When gaseous AsOBr2 (name: dibromooxoarsenic) is calculated with ωB97X-D3(BJ), the ZPVE is 0.124 eV.
When single rhenium adatom on suspended monolayer HfS2 (1T polytype) without defects is calculated with r2SCAN+rVV10 (remark: this method missed its lab check; may not be converged; a second code binds it more weakly), the binding energy at the most stable site, relative to the free atom (positive = bound) is 3.84 eV and the energy at the penetration transition state, referenced to the free atom is -1.94 eV.
When the dissociation of an isolated ZnCl2(OH2) molecule into ZnCl(OH2) and Cl⁻ upon capture of a free electron is calculated with r2SCAN-D4//ωB97X-D3(BJ) (remark: not checked against measurements), the thermodynamic threshold energy at 0 K is 0.95 eV.
We ran RPBE ΔSCF on r2SCAN+rVV10 geometries on a Br atom (bonded to 3 Ir of the surface; one of 2 alike) of reacted Br2 (split into 2 × Br (on Ir)) on adsorbate-free Ir(111) (at a coverage of 0.98/nm²) (remark: not checked against measurements; other products may be lower) and found that its Br 3d5/2 XPS chemical shift referenced to Br bonded to Br in gas-phase Br2, with the work function of the surface without adsorbate added is -2.68 eV.
We ran HSE06 ΔSCF on r2SCAN geometries on the C–O complex (C_i–O_i) in silicon (charge 0, atom: C with 3 Si at 1.76 to 1.78 Å, part of the defect) (remark: such values missed their lab check; one k-point can split like atoms by about 0.3 eV) and found that its C 1s BE shift referenced to the carbon-on-silicon defect with charge 0 is -2.86 eV.
When Ir(CO)(ads) → Ir(ads) + CO(ads) on IrSi(011) (Si termination, axis order b < a < c) is calculated with harmonic transition-state theory on RPBE//rev-vdW-DF2, the log10(kf/s⁻¹) at 200 °C is -4.8, the log10(kf/s⁻¹) at 300 °C is -1.8, the log10(kf/s⁻¹) at 400 °C is 0.3 and the log10(k_rev/s⁻¹) at 300 °C, per site at unit coverages is 8.5.
We ran r2SCAN+rVV10 on isolated Ag atom on substrate-free 1T-TiS2 single layer with a cross-layer S vacancy pair on nearest-neighbour top and bottom sites (remark: this method missed its lab check; the empty opening is metastable) and found that its binding energy at the most stable site, relative to the free atom (positive = bound) is 2.45 eV, its energy at the penetration transition state, referenced to the free atom is -1.25 eV, its most favourable site energy per Ag atom relative to bulk Ag is 0.71 eV, its energy relative to bulk Ag at the transition state for passing through is 1.91 eV, its lowest-energy-site energy with respect to an adatom on the pristine monolayer is -0.29 eV and its ΔETS for passing through the sheet (ref. adatom on pristine sheet) is 0.91 eV.
When gaseous MoCl3I is calculated with PBE0-D3(BJ)//ωB97X-D3(BJ) (remark: the singlet is spin-contaminated, so the true gap may be twice this), the singlet–triplet energy difference (singlet minus triplet) is 34.6 kJ/mol.
We ran HSE06 on r2SCAN geometries on an O atom (bonded to 2 In and 1 Ga; to 3 In and 1 Ga without the defect; 3.66 Å from the defect) at interstitial H (charge +1; as a hydroxyl; nearest metals Ga at 2.4 Å, Ga at 2.6 Å, In at 2.7 Å, In at 2.8 Å and Ga at 2.9 Å) in amorphous InGaZnO4 generated with a cooling rate of 270 K/ps (remark: such values missed their lab check; a learned potential made the glass) and found that its NQCC C_Q for ¹⁷O is 3.74 MHz.
We ran ωB97M-V//ωB97X-D3(BJ) on the gas-phase dissociative electron attachment e⁻ + GaMe2(OCH2CF3) → GaMe(OCH2CF3) + CH3⁻ (remark: not checked against measurements) and found that its thermodynamic threshold energy at 0 K is 3.19 eV.
When gaseous GeI2 (name: diiodogermylene) is calculated with ωB97X-D3(BJ), the Ge(center)–I(ligand) distance is 2.515 Å and the angle I-Ge-I is 100 degrees.
We ran HSE06//r2SCAN+rVV10 on fluorinated α-Al2O3(0001), with 15.3 bridging F per nm² (in-plane supercell area: 1.37 nm2) and found that its E_HOMO of the slab (vs. vacuum level) is -10.19 eV and its conduction band minimum of the slab relative to vacuum is -1.50 eV.